Computed values

Rb2AgAuC4 [#47], 1 + 1 superlattice; HSE06; mean distance from Ag to its 2 nearest neighbours: 2.020 Å